{"compound": "IrPS3Se", "space_group": "C2/m", "system": "sheet, 2 layers", "method": "HSE06+D3", "cleavage energy [J/m²]": 0.3}
{"compound": "In2Ga2S3Se", "space_group": "#8", "system": "nanosheet, number of layers: 2", "method": "LDA", "cleavage energy [J/m²]": 0.2}
{"compound": "Pt4S3Se5", "space_group": "Pm", "system": "sheet, 1 layer", "method": "r²SCAN+D3(BJ)", "cleavage energy [J/m²]": 0.4}
{"compound": "Pt2Se3Te", "space_group": "C2/m", "system": "sheet, 1 layer", "method": "r²SCAN+rVV10", "cleavage energy [J/m²]": 0.4}
{"compound": "Bi3InSb2Te9", "space_group": "#8", "system": "nanosheet, layer number N = 1", "method": "SevenNet-0+D3(BJ) (machine-learned potential)", "cleavage energy [J/m²]": 0.4}
{"compound": "Na2TcI6", "space_group": "#148", "system": "nanosheet, layer number N = 1", "method": "rVV10", "cleavage energy [J/m²]": 0.3}
{"compound": "PbGe2Br6", "space_group": "#12", "system": "nanosheet, number of layers: 3", "method": "r²SCAN+rVV10", "cleavage energy [J/m²]": 0.2}
{"compound": "ZrSnSe4", "space_group": "P21/m", "system": "sheet, 2 layers", "method": "rVV10", "cleavage energy [J/m²]": 0.4}
{"compound": "ZrPtSe2Te2", "space_group": "Cm", "system": "sheet, 1 layer", "method": "r²SCAN+D3(BJ)", "cleavage energy [J/m²]": 0.4}
{"compound": "Zr3TaS8", "space_group": "#166", "system": "nanosheet, number of layers: 3", "method": "r²SCAN+D3(BJ)", "cleavage energy [J/m²]": 0.4}
{"compound": "alpha-SnO", "space_group": "P4/nmm", "system": "sheet, 1 layer", "method": "r²SCAN+D3(BJ)", "cleavage energy [J/m²]": 0.5}
{"compound": "AlIn2Se3", "space_group": "#1", "system": "nanosheet, layer number N = 1", "method": "r²SCAN+D3(BJ)", "cleavage energy [J/m²]": 0.2}
{"compound": "ZrSn3S7Se", "space_group": "#6", "system": "nanosheet, number of layers: 2", "method": "r²SCAN+D3(BJ)", "cleavage energy [J/m²]": 0.3}
{"compound": "CoTe", "space_group": "#129", "system": "nanosheet, number of layers: 2", "method": "r²SCAN+rVV10", "cleavage energy [J/m²]": 0.6}
{"compound": "BiSb2Te4", "space_group": "#166", "system": "nanosheet, number of layers: 2", "method": "rVV10", "remark": "doubtful: differences from other cells or methods may come from unequal k-meshes, smearings or other settings", "cleavage energy [J/m²]": 0.5}
{"compound": "2H-CdI2", "space_group": "P-3m1", "system": "sheet, 3 layers", "method": "r²SCAN+rVV10", "cleavage energy [J/m²]": 0.2}
{"compound": "GaSF", "space_group": "#58", "system": "nanosheet, number of layers: 3", "method": "r²SCAN+D3(BJ)", "cleavage energy [J/m²]": 0.4}
{"compound": "SiSTe", "space_group": "P21/c", "system": "sheet, 2 layers", "method": "r²SCAN+D3(BJ)", "cleavage energy [J/m²]": 0.2}
{"compound": "MnTe2", "space_group": "P-3m1", "system": "sheet, 3 layers", "method": "r²SCAN+rVV10", "cleavage energy [J/m²]": 0.5}
{"compound": "Sn3ZnO4", "space_group": "Amm2", "system": "sheet, 1 layer", "method": "SevenNet-0+D3(BJ) (machine-learned potential)", "cleavage energy [J/m²]": 0.4}
{"compound": "Bi2Sb2S3Te3", "space_group": "P2/m", "system": "sheet, 2 layers", "method": "r²SCAN+D3(BJ)", "cleavage energy [J/m²]": 0.3}
{"compound": "Mn2NiO8", "space_group": "#147", "system": "nanosheet, number of layers: 3", "method": "r²SCAN+rVV10", "cleavage energy [J/m²]": 0.3}
{"compound": "MnS2", "space_group": "#164", "system": "nanosheet, number of layers: 3", "method": "LDA", "cleavage energy [J/m²]": 0.3}
{"compound": "In6TeS2Se3", "space_group": "Cm", "system": "sheet, 1 layer", "method": "r²SCAN+D3(BJ)", "cleavage energy [J/m²]": 0.3}
{"compound": "AuInTe2", "space_group": "#49", "system": "nanosheet, number of layers: 2", "method": "PET-OMat-S+D3(BJ) (machine-learned potential)", "cleavage energy [J/m²]": 0.4}
{"compound": "HfSSe", "space_group": "#8", "system": "nanosheet, number of layers: 2", "method": "r²SCAN+D3(BJ)", "cleavage energy [J/m²]": 0.4}
{"compound": "MgS2C2O6F6", "space_group": "R-3", "system": "sheet, 2 layers", "method": "r²SCAN+D3(BJ)", "cleavage energy [J/m²]": 0.1}
{"compound": "InGa2Te2Se", "space_group": "#8", "system": "nanosheet, number of layers: 2", "method": "r²SCAN+D3(BJ)", "cleavage energy [J/m²]": 0.3}
{"compound": "UO2F2", "space_group": "#166", "system": "nanosheet, number of layers: 2", "method": "rVV10", "cleavage energy [J/m²]": 0.3}
{"compound": "Mo2S2SeTe", "space_group": "#6", "system": "nanosheet, number of layers: 4", "method": "rVV10", "cleavage energy [J/m²]": 0.5}
{"compound": "Sc2BiSbTe6", "space_group": "Cm", "system": "sheet, 2 layers", "method": "r²SCAN+D3(BJ)", "cleavage energy [J/m²]": 0.3}
{"compound": "CdMn2Br6", "space_group": "#12", "system": "nanosheet, number of layers: 2", "method": "r²SCAN+rVV10", "cleavage energy [J/m²]": 0.2}